DFT results

| compound | space group | system | method | remark | result |
|---|---|---|---|---|---|
| BiSb3TeSe5 | - | 2D sheet | revPBE | doubtful: it includes the strain energy of another functional's geometry | mixing enthalpy ΔH_mix with respect to BiSb3Te6 and BiSb3Se6 in the same 2D structure 17.67 meV atom⁻¹ |
| intermetallic RuCo5Al6 | P4/mmm, no. 123 | - | r²SCAN+rVV10 | - | electronic density of states near the Fermi level (within about 0.4 eV) 0.324 states/eV per atom |
| defect chalcopyrite In2ZnSe4 | - | - | GGA-PBE | - | C44 22.16 GPa; Poisson's ratio (Voigt–Reuss–Hill average) 0.255; isotropic aggregate VP 3.169 km/s; transverse acoustic velocity vT in polycrystalline form 1.818 km/s; elastic-constant Debye temperature TD 197.2 K |
| SbI3F8 | P-1, no. 2 | - | PBEsol+D3 | doubtful | harmonic mean of the directional hole effective masses 3.924 m₀ |